DFT results

Formula	Symmetry	Case	Functional	Remark	Result
c-BN	-	Zn(i)	DFT-HSE06	-	Zn–N nearest-neighbour bond length for charge +2 1.74 Å
product complex of the gas-phase oxygen transfer Ru(C6H6) + N2O → RuO(C6H6) + N2	-	in the S = 1 spin state	ωB97X-D3(BJ)	-	interatomic distance R(N-O) for the bond cleaved during the reaction 3.57 Å; nitrogen-oxygen bond order from Mayer analysis for the bond that the reaction breaks 0.00; separation of the ruthenium and oxygen atoms between which the reaction forms a bond 1.77 Å; Mayer bond order of the Ru–O bond formed in the reaction 1.50
AuAl2	Fm-3m	F trapped at a vacancy of Al	PBEsol on rescaled r2SCAN geometries	not checked against measurements; it has a very soft mode at the vacancy, so its vibrations are rough	base-10 logarithm of the number of vacancies per host atom needed to bind half of the fluorine atoms at 100 °C -12.5; base-10 logarithm of the number of vacancies per host atom needed to bind half of the fluorine atoms at 400 °C -7.1; base-10 logarithm of the number of vacancies per host atom needed to bind half of the fluorine atoms at 800 °C -4.5
Si dangling bond bonded to two C atoms and one N atom near the interface between nitrided SiO2 and 4H-SiC(11-20)	-	0.6 Å into the 4H-SiC from interface 1, total charge 0, reaction: Si-H + H′2 → Si-H′ + HH′	r2SCAN + transition-state theory with a kT/h prefactor	one path at one site in one model; an end point may not be fully relaxed; the same calculation in HSE06 missed its lab check	base-10 logarithm of the zero-point-corrected forward rate in s⁻¹ at 125 °C -12.9; base-10 logarithm of the zero-point-corrected forward rate in s⁻¹ at 400 °C -2.1; log10 of the ZPE-corrected reverse rate constant in s⁻¹ at 125 °C -8.6; log10 of the ZPE-corrected reverse rate constant in s⁻¹ at 400 °C 0.4
cubic SrTiO3	Pm-3m	B on Sr's site	DFT-r2SCAN	-	B–O nearest-neighbour bond length for charge +1 1.38 Å; displacement of B from the lattice site in charge state +1 1.63 Å
amorphous Si3N4 with 4.3 NH2 and 4.3 NH per 100 Å² of surface	-	reaction C5H9O2* + H2 → tBuCOOH + H* at a full inhibitor layer of pivalic acid (bound by tBuCOOH + NH2* → C5H9O2* + NH3; 3.4 per nm²), supercell area 1.16 nm², p_gas = 10 Pa	transition-state theory on rev-vdW-DF2//r2SCAN+rVV10	r2SCAN+rVV10 missed its lab check on layers' densities and losses; its edge-sharing tetrahedra may be unusually reactive; one patch of a glass that a learned potential made; the slab has a lower form	Arrhenius activation energy of the gaseous product's desorption step, 250 °C 0.83 eV; base-10 logarithm of the product desorption rate constant in s⁻¹ at 250 °C 9.2
Pca2₁ ZrO2 with 6.25% Sc on cation sites, compensated by vacancies on 1.56% of O sites	-	(111) epitaxial film, biaxial strain of +2%, alloy modelled by one Zr30Sc2O63 SQS, spatially uniform switching where the spacer layers turn polar and the polar layers turn into spacers	DFT-r2SCAN	the same calculation in r2SCAN+rVV10 missed its lab check; real films switch at far lower fields	intrinsic coercive field from max. dE/dP along the path, forward switching 5.4 MV/cm; intrinsic coercive field for backward switching, from the steepest slope of the energy path 4.6 MV/cm
gas-phase reaction InMe2(NHiPr) → InMe2(NH2) + propene	-	-	ωB97M(2)//PBE0-D3(BJ)	not checked against measurements	single-step enthalpy barrier at 298 K 274.7 kJ mol⁻¹